Calculated properties

Task: estimate the GGA-PBEsol result for cubic MgNbCo2 (Fm-3m).
Answer: density of states N(E) averaged over approximately E_F ± 0.4 eV 0.698 states/eV per atom, spin polarisation near the Fermi level 32.84 % and largest on-site spin moment 0.583 Bohr magnetons

Q: What does GGA-PBEsol give for trigonal Hf2NiCu3AlGa (P3m1) (2 + 2 superlattice)?
A: The density of states N(E) averaged over approximately E_F ± 0.4 eV is 0.432 states/eV per atom.

Task: estimate the r²SCAN+D3(BJ) result for NbSeS (R-3m) (4 + 4 superlattice).
Answer: density of states N(E) averaged over approximately E_F ± 0.4 eV 0.523 states/eV per atom

Task: estimate the GGA-PBEsol result for orthorhombic W2C3 (Cmcm).
Answer: density of states N(E) averaged over approximately E_F ± 0.4 eV 0.355 states/eV per atom

Task: estimate the r²SCAN result for tetragonal ordered CoAlSi0.5Ge0.5 (P4/nmm) (2 + 2 superlattice) (remark: doubtful: a missing or small moment may come from starting with too little spin, or none).
Answer: density of states N(E) averaged over approximately E_F ± 0.4 eV 0.491 states/eV per atom

Task: estimate the HISS result for Y4Ru2Zn2BC (P4/mmm) (1 + 1 superlattice).
Answer: density of states N(E) averaged over approximately E_F ± 0.4 eV 0.369 states/eV per atom

Q: What does HSE give for monoclinic Sr2Fe2BiAsN (Cm) (1 + 1 superlattice) (remark: not the ground state; doubtful: the cells may be in different spin or electronic states, so their differences needn't come from the stated change)?
A: The density of states N(E) averaged over approximately E_F ± 0.4 eV is 0.444 states/eV per atom.

Q: What does GGA-PBEsol give for triclinic Y8ON (P-1) (2 + 2 superlattice)?
A: The density of states N(E) averaged over approximately E_F ± 0.4 eV is 1.237 states/eV per atom.

Q: What does vdW-DF2 give for tetragonal ordered Ba0.5Sr0.5Mg2CuIn (P4mm) (1 + 1 superlattice)?
A: The density of states N(E) averaged over approximately E_F ± 0.4 eV is 0.656 states/eV per atom.

Q: What does LDA give for cubic Nb3Tl (Pm-3n)?
A: The density of states N(E) averaged over approximately E_F ± 0.4 eV is 1.352 states/eV per atom.

Task: estimate the GGA-PBEsol result for monoclinic Ta4ReWMnCr (Pm) (2 + 2 superlattice).
Answer: density of states N(E) averaged over approximately E_F ± 0.4 eV 0.586 states/eV per atom

Q: What does HSE give for tetragonal YbPtPb2 (P4/mmm)?
A: The density of states N(E) averaged over approximately E_F ± 0.4 eV is 0.384 states/eV per atom.

Q: What does LAK give for TiAu2 (P6/mmm)?
A: The density of states N(E) averaged over approximately E_F ± 0.4 eV is 0.675 states/eV per atom.

Q: What does HISS+SOC give for cubic WV4Al (F-43m)?
A: The density of states N(E) averaged over approximately E_F ± 0.4 eV is 0.792 states/eV per atom.

Task: estimate the LDA result for hexagonal Ba2PtCuBi2 (P-6m2).
Answer: density of states N(E) averaged over approximately E_F ± 0.4 eV 0.499 states/eV per atom

Task: estimate the HSE result for B1 ZrN.
Answer: density of states N(E) averaged over approximately E_F ± 0.4 eV 0.272 states/eV per atom

Measurements on TiAl (γ, P4/mmm) find a shear modulus of 70.1 GPa and a Young's modulus of 170 GPa (approximate value).
Q: What does GGA-PBEsol give for γ-TiAl (P4/mmm)?
A: The density of states N(E) averaged over approximately E_F ± 0.4 eV is 0.902 states/eV per atom, the modulus of rigidity (Hill average) is 72.18 GPa, the E_Hill is 180.5 GPa, the elastic stiffness constant C11 is 207.2 GPa, the elastic stiffness constant C12 is 63.69 GPa and the elastic stiffness constant C13 is 91.57 GPa.

Q: What does TPSS give for tetragonal SrCuAlN (P4/nmm) (remark: doubtful)?
A: The density of states N(E) averaged over approximately E_F ± 0.4 eV is 0.295 states/eV per atom.

Q: What does r²SCAN give for orthorhombic VPdAu (Pmmm) (1 + 1 superlattice)?
A: The density of states N(E) averaged over approximately E_F ± 0.4 eV is 0.790 states/eV per atom.

Task: estimate the AM05 result for trigonal YHf2C3 (P-3m1).
Answer: density of states N(E) averaged over approximately E_F ± 0.4 eV 0.322 states/eV per atom

Q: What does SG4 give for orthorhombic MgCd2Ga (Cmcm)?
A: The density of states N(E) averaged over approximately E_F ± 0.4 eV is 0.325 states/eV per atom.

Q: What does r²SCAN give for C54 TiGe2 (Fddd)?
A: The density of states N(E) averaged over approximately E_F ± 0.4 eV is 0.350 states/eV per atom.

Q: What does WC give for SrGeO3 (Pm-3m)?
A: The density of states N(E) averaged over approximately E_F ± 0.4 eV is 0.116 states/eV per atom.

Q: What does r²SCAN give for cubic Mn (Im-3m)?
A: The density of states N(E) averaged over approximately E_F ± 0.4 eV is 1.851 states/eV per atom.